Ca2 Cd1 I6 (space group C2/m) | PET-MAD-S 1.6+D3(BJ) (machine-learned potential) | lowest optical phonon frequency at Γ (imaginary shown as negative) 30.82 cm^-1
Pt1 S3 Se1 Ti1 (space group P3m1), P-on-S substitution (PS) (site 3 of 3), 1 in every 12 substituted | r2SCAN+D3(BJ) | cell parameter a 3.538 Å | unit cell dimension c 10.66 Å | mean dopant–neighbour distance over the 3 closest atoms 2.460 Å | change in average atomic volume -3.059 %
Al1 Co1 Rh2 (space group P3m1) | MACE-MPA-0 (machine-learned potential) | C44 66.21 GPa | ν_VRH 0.302 | polycrystalline longitudinal sound velocity 5.677 km s⁻¹ | polycrystalline transverse sound velocity 3.024 km s⁻¹ | θD from the mean sound velocity 423.1 K
BaZnOS (barium zinc oxysulfide) (space group Pca2_1), (110) facet, 10.2 Å thick | r2SCAN+D4+SOC | VBM depth below vacuum 4.4 eV
Ga2 Hf1 Mo2 (space group P4/mbm), (100) facet, 10.3 Å thick | HSE06 | electronic density of states near the Fermi level (within about 0.2 eV) 0.492 states/eV per atom
Al2 Ca2 Se5 (space group P-3m1), neutral Se self-interstitial (Se_i), relative to the pure elements, supercell of 36 atoms | rev-vdW-DF2 | defect formation enthalpy ΔHf 1.4 eV
Ga1 In2 Se2 Te1, 2D slab | r2SCAN (remark: doubtful) | VBM depth below vacuum 5.7 eV
NbW5Mo2 (space group C2/m), neutral Mo vacancy, 24-atom cell | PBEsol | electronic density of states near the Fermi level (within about 0.4 eV) 0.581 states/eV per atom
auricupride (AuCu3), Ni-on-Cu substitution (NiCu), 1 in every 24 substituted | r2SCAN+rVV10 | electronic density of states near the Fermi level (within about 0.4 eV) 0.303 states/eV per atom
Ir1 Si2 Y2 (space group C2/m), (010) facet, 4.2 Å thick | HISS (remark: doubtful: it includes the strain energy of another functional's geometry) | surface energy σ 1.8 J m⁻²
Cd2Zn2S3Se (space group Cm) | PBEsol | calculated E_gap 1.2 eV
Cu1 Mg4 O5 (space group I4/m) | r2SCAN | cell parameter a 6.660 Å | unit cell dimension c 4.174 Å | ρ 4.318 g cm⁻³ | avg. NN distance rNN 2.082 Å | average bond length from Cu to its 6 closest atoms 2.124 Å
Al3 Fe4 Mn1 (space group P4/mmm), (110) facet, 6.0 Å thick | HSE06 (remark: doubtful) | vacuum work function 4.5 eV
fluorite plutonia, neutral O monovacancy (VO), periodic cell with 24 atoms | r2SCAN (remark: doubtful) | electronic density of states near the Fermi level (within about 0.4 eV) 0.534 states/eV per atom | electron spin polarization in an energy window around EF 100 %
B6 P5 Sb1 (space group Cm), neutral Sb-on-P antisite (SbP) (site 4 of 5), relative to the pure elements, supercell of 48 atoms | HSE06 (remark: doubtful: it includes the strain energy of another functional's geometry) | defect formation enthalpy ΔHf 2.2 eV
Ag1 In3 S8 Sn2 (space group R3m), Te-on-S substitution (TeS) (next to 1 Ag, 2 In and 1 Sn), 1 in every 16 substituted | HSE06 (remark: doubtful: the average over energy may be far from the value at the Fermi level itself, and can even change the other way) | electronic density of states near the Fermi level (within about 0.4 eV) 0.042 states/eV per atom
Al1 Cu3 (space group P6_3/mmc) | vdW-DF-C09 | volume 12 Å3/atom
Cd3 Mg1 O4 (space group Cmmm), neutral Mg monovacancy (VMg), relative to the pure elements, supercell of 32 atoms | HSE06 (remark: doubtful: it includes the strain energy of another functional's geometry) | defect formation enthalpy ΔHf 8.2 eV
Ga1 Mg1 Pd1 (space group P-62m), (10-10) facet, 8.5 Å thick | HSE06 | calculated E_gap 0.0 eV
K2ZrF6 (dipotassium hexafluorozirconate) (space group C2/c), (110) facet, 11.3 Å thick | HSE06 | calculated minimum direct energy gap 8.059 eV
Al1 N2 Sc1 (space group P3m1) | HSE06 | calculated minimum direct energy gap 4.361 eV
Ca1 Ge2 Rh2 Sr1 (space group P4mm), Pb-on-Ge substitution (PbGe) (site 2 of 2), Pb doping level: 25% | PBEsol+DMFT | largest local d moment surviving at long times in the paramagnet 0.052 μ_B | maximum instantaneous local moment of a d shell 1.147 μ_B
Al3 Cu2 (space group P-3m1), (11-20) facet, 6.1 Å thick | LDA (remark: doubtful) | electronic density of states near the Fermi level (within about 0.2 eV) 0.255 states/eV per atom
Ni2B (dinickel boride) (space group Fm-3m), (311) facet, 8.7 Å thick | WC | electronic density of states near the Fermi level (within about 0.2 eV) 0.423 states/eV per atom
Hf1 Se10 Zr4 (space group C2/m) | rVV10 | formation energy per atom -1.3 eV/atom
Ir2 Ru3 (space group P-6m2), Au-on-Ir substitution (AuIr) (site 1 of 2), Au doping level: 6.25% | r2SCAN | electronic density of states near the Fermi level (within about 0.4 eV) 0.884 states/eV per atom
F2 Hf1 O6 P2 (space group P-3m1), 2D slab, number of layers: 2 | LDA | E_vac − E_CBM 3.4 eV
Ag2 Co3 Cu2 (space group R3m) | WC | electronic density of states near the Fermi level (within about 0.4 eV) 0.772 states/eV per atom | electron spin polarization in an energy window around EF -59.89 % | largest on-site spin moment 1.697 μ_B
Rh1 Ru1 Sn1 Zn1 (space group F-43m), (110) facet, 6.5 Å thick | HISS+SOC | calculated E_gap 0.0 eV
Ag1 Fe2 S3 (space group Cmce), Zn-on-Ag substitution (ZnAg), 1 in every 4 substituted | PBEsol | electronic density of states near the Fermi level (within about 0.4 eV) 0.727 states/eV per atom
Ca3 Ga2 Pt4 (space group C2/m), (110) facet, 7.8 Å thick | LDA (remark: doubtful: it includes the strain energy of another functional's geometry) | surface energy σ 1.2 J m⁻²
MgYSn2 (space group P4/mmm), neutral Mg-on-Sn antisite, 32-atom cell, from the pure elements | MACE-MPA-0 (machine-learned potential) | defect formation enthalpy ΔHf 0.3 eV